Simulation summary

According to r2SCAN on r2SCAN+rVV10 geometries, a surface Cu atom (bonded to 8 Cu, and to Si of the adsorbate; 0.1 Å above the adsorbate-free surface's top heavy atom; one of 2 alike) beside the adsorbed product of the step SiMe3(NMe2) → SiMe3* + NMe2* on adsorbate-free Cu (100) facet (adsorption density 0.99 nm⁻²) (remark: the product may have lower forms) has a ground-state partial charge on Cu from Bader analysis of 0.01 e, a Bader charge of Cu with the core hole (hole charge included) of 0.50 e and an initial-state Cu 2p3/2 CLS range over like atoms (max − min) of 0.16 eV.
At the r2SCAN level, interstitial Cu atom at a coherent twin interface on the (111) plane of cadmium telluride CdTe [F$\bar{4}$3m, no. 216] (rotational twin, defect charge q = +1) shows a Bader charge of Cu at the lowest-energy site in the fault of 0.22 e, a nearest-neighbour distance of Cu at the lowest-energy site in the fault of 2.605 Å, a net atomic charge of Cu from Bader analysis, far from the fault of 0.23 e and a shortest interatomic distance to Cu at a site far from the fault of 2.643 Å.
According to r2SCAN, an extra Cu atom in organosilicate glass (SiCOH) with two methyl groups to three Si (charge +1, mean over cells) (remark: the glass is a bond-switching model) has a q$_{Bader}$(Cu) at the migration saddle of 0.74 e, a total spin magnetic moment at the top of the migration barrier of 0 μ_B, a first-neighbor distance of Cu at the saddle point for migration of 1.95 Å and an E$_{strain}$(TS) of the amorphous host, migration of 0.63 eV.
According to r2SCAN, Cu interstitial in a-ZrSiO$_4$ (charge state +2, averaged over the lowest-energy site in each cell) (remark: a learned potential made the glass) has a Cu Bader charge of 1.21 e and a M$_{tot}$ of 1 μ_B.
At the r2SCAN level, diffusion of interstitial Cu in molybdenum silicide MoSi$_2$ [I4/mmm, no. 139] shows a Q$_{Bader}$(Cu), lowest-energy state of -1.85 e, a magnetic moment of Cu in the lowest-energy state of 0.0 μ_B, a ground-state relaxation volume of 16.8 Å³, a shortest Cu-Si distance in the lowest-energy state of 2.09 Å and a shortest Cu-Mo distance in the lowest-energy state of 2.58 Å.
At the r2SCAN level, substitutional Cu on the Pt site at the (111) intrinsic stacking fault in Pt [Fm$\bar{3}$m, no. 225] shows a Bader charge of Cu at the site nearest the fault plane of 0.48 e, a nearest-neighbor distance of Cu on the site nearest the fault plane of 2.751 Å, a net atomic charge of Cu from Bader analysis, far from the fault of 0.48 e, a shortest interatomic distance to Cu at a site far from the fault of 2.743 Å and a relaxation volume at a bulk-like site far from the fault plane of -3.3 Å³.
According to r2SCAN, diffusion of interstitial Cu in molybdenum nitride MoN [Pnma, no. 62] (b < c < a) has a net Bader charge of the Cu atom in the transition state of 0.10 e, a Cu magnetic moment at the saddle point of 0.0 μ_B, a saddle-point relaxation volume of 18.4 Å³, a shortest Cu–N separation in the transition-state geometry of 1.73 Å and a shortest Cu–Mo separation in the transition-state geometry of 2.20 Å.